Computed values

crystal & symmetry & system & method & remark & result \\
\hline
MoRuSi & F-43m, cubic & - & PBE & - & Voigt–Reuss–Hill shear modulus 75.80 GPa; Young's modulus E in the Hill approximation 203.2 GPa; C$_{11}$ 284.0 GPa; C$_{12}$ 176.3 GPa; C$_{44}$ 95.33 GPa; Poisson's ratio (Voigt–Reuss–Hill average) 0.340 \\
Zr$_2$Co$_2$AsSb & R3m, rhombohedral & - & PBE & - & Voigt–Reuss–Hill shear modulus 78.06 GPa; Young's modulus E in the Hill approximation 198.0 GPa; C$_{11}$ 242.7 GPa; C$_{12}$ 88.81 GPa; C$_{13}$ 94.79 GPa \\
Y$_3$Ni$_{13}$B$_2$ & P6/mmm, hexagonal & (0001) plane strained biaxially by +1% & PBEsol & - & atomic volume 12.5 Å³ per atom \\
AuGaGeSe4 & I-4 & - & PBE & - & electron effective mass 0.09 m₀ \\
PbCdSe$_2$ & P3m1, trigonal & - & MACE-MPA-0 (machine-learned potential) & without LO-TO splitting & highest phonon wavenumber at q = 0 (without LO–TO splitting) 154 cm-1 \\
BaW6O18 & P6mm & +1.5% biaxial strain in the (0001) plane & PBEsol & - & lattice parameter a 7.528 Å; c 7.610 Å; density ρ 6.796 g cm⁻³; ⟨d$_{NN}$⟩ 1.952 Å; shortest O nearest-neighbour distance 1.881 Å; maximum distance from O to its first-shell neighbors 1.951 Å \\
TiSn$_3$S$_8$ & R-3m, rhombohedral & uniaxial strain ε = +2% along [1-100] & GLLB-SC & - & calculated band gap 1.43 eV \\
ScNbN$_2$Cl$_2$ & P-6m2, hexagonal & - & rev-vdW-DF2 & - & calculated band gap 0.00 eV \\
MnNiB2P2 & Pm & - & PBEsol & - & atomic volume 10.6 Å³ per atom \\
TiCoCu$_2$ & P4mm, tetragonal & pressurized to 3 GPa & PBEsol & - & atomic volume 11.9 Å³ per atom \\
InGaN2 & Cm & -1% uniaxial strain along [001] & PBEsol & - & lattice parameter a 12.41 Å; cell length b 3.352 Å; c 7.931 Å; density ρ 6.643 g cm⁻³; ⟨d$_{NN}$⟩ 2.007 Å; shortest Ga nearest-neighbour distance 1.908 Å \\
In$_3$B$_5$Sb$_8$ & P3m1, trigonal & - & PBE+D3(BJ) & - & D(E) averaged from about 0.4 eV below to about 0.4 eV above E$_F$ 0.381 states/eV per atom \\
NbW$_2$Mo & Cmm2, orthorhombic & (010) plane strained biaxially by -3% & PBEsol & - & D(E) averaged from about 0.2 eV below to about 0.2 eV above E$_F$ 0.434 states/eV per atom; average Fermi velocity 7.589 10⁵ m/s; E(ε) − E(0) 46.55 meV/atom; ⟨σ$_∥$⟩ (tension positive) -15.91 GPa \\
PdPtSi$_2$ & Pmn2$_1$, orthorhombic & (001) plane strained biaxially by +3% & PET-OMAD-S (machine-learned potential) & - & atomic volume 15.1 Å³ per atom \\
CsSrWNbO$_6$ & F-43m, cubic & - & PBEsol & - & D(E) averaged from about 0.2 eV below to about 0.2 eV above E$_F$ 0.243 states/eV per atom \\
Pd$_2$SeTe & - & two-dimensional (2D) nanosheet, lattice parameters set to Ni$_2$SeTe values & PBEsol & - & ⟨d$_{NN}$⟩ 2.499 Å; z$_{max}$ − z$_{min}$ of the atomic positions 4.162 Å; average of the 7 shortest interatomic distances from the Pd site 2.654 Å \\
AgAl & P-6m2 & -1% biaxial strain in the (0001) plane & PBEsol & - & lattice parameter a 2.889 Å; c 4.424 Å; density ρ 7.003 g cm⁻³; ⟨d$_{NN}$⟩ 2.770 Å; shortest Al nearest-neighbour distance 2.770 Å; maximum distance from Al to its first-shell neighbors 2.889 Å \\
Sn$_2$S$_3$Se & - & two-dimensional (2D) nanosheet & r²SCAN & doubtful & electron effective mass 0.38 m₀ \\
TlGaSeTe & Cm, monoclinic & - & r²SCAN+D3(BJ) & doubtful: it relaxed to a cell whose proportions differ from the given one's by over 8% & atomic volume 28.5 Å³ per atom \\
CdPTe$_3$ & R-3, rhombohedral & applied [1-100]–[11-20] shear of +1.8% & rev-vdW-DF2 & - & E(ε) − E(0) 0.596 meV/atom; shear stress 0.354 GPa \\
W$_3$TiSe$_5$Te$_3$ & P3m1, trigonal & - & rev-vdW-DF2 & - & D(E) averaged from about 0.4 eV below to about 0.4 eV above E$_F$ 0.322 states/eV per atom \\
ScInGa$_2$O$_6$ & P-3m1, trigonal & - & PBE & - & atomic volume 11.7 Å³ per atom \\
RbAu$_3$BrICl$_2$ & P4/mmm, tetragonal & - & WC & - & D(E) averaged from about 0.2 eV below to about 0.2 eV above E$_F$ 0.251 states/eV per atom \\
Hf1 Mo2 N4 W1 & P2/m, no. 10 & - & PBE & - & shortest N nearest-neighbour distance 2.171 Å; maximum distance from N to its first-shell neighbors 2.255 Å \\